First-principles data

DFT (r2SCAN) gives In3B4 in R-3m a formation energy from the elements of 0.24 eV atom⁻¹. hybrid DFT (HSE06) gives Na21MgZr12O35(NO2) in Pm a theoretical band gap of 4.37 eV. r2SCAN+rVV10 predicts that BaZrNbSe5 in C2/m has a mean atomic volume of 27.9 A^3/atom. r2SCANh predicts that LiGaGeSiN4 in I-4 has a theoretical band gap of 4.42 eV. r2SCAN+rVV10 predicts that AgHg2InTe4 in I-42m has a formation energy from the elements of -0.24 eV atom⁻¹. DFT (r2SCAN) predicts that HfZnSi2 in P42/mmc has a mean atomic volume of 15.5 A^3/atom. DFT (r2SCAN) predicts that GeReSi17N30H11 in P1 has a mean atomic volume of 10.3 A^3/atom. DFT (r2SCAN) predicts that Co5Pd3 in P4/mmm has a theoretical band gap of 0.00 eV. r2SCAN+rVV10 predicts that CuInXeBr4 in P3 has a net magnetization of 0.00 μB/atom. r2SCAN+U predicts that CoWO3(BO3) in P-3 has a ρ_calc of 6.35 g/cm3 and a formation energy with respect to competing phases of 98 meV atom⁻¹. DFT (r2SCAN) gives CaMn2Co5 in P4/nmm a formation energy from the elements of 0.12 eV atom⁻¹. DFT (r2SCAN) gives WMn2B4 in Immm a mean atomic volume of 8.5 A^3/atom. DFT (r2SCAN) predicts that Fe4GeSi in P3m1 has a max. atomic moment of 2.81 Bohr magnetons, a magnetisation μ_0M of 1.45 T, an unsigned degree of spin polarisation at E_F of 38 % and an E(lowest non-FM order) − E(FM) of 24 meV per magnetic atom. r2SCAN+rVV10 gives Mg2Sc2Te5 in P-1 a formation energy from the elements of -1.23 eV atom⁻¹. r2SCAN+U+rVV10 gives Ni2Fe2O3(TeO3)2 in P321 a bulk elastic modulus of 55 GPa. r2SCAN+rVV10 gives MgNi2Bi4 in Cmcm a ρ_calc of 9.69 g/cm3, a formation energy with respect to competing phases of -26 meV atom⁻¹, an E_coh per atom of 3.23 eV atom⁻¹ and a Fermi-level density of states of 0.41 per eV per atom.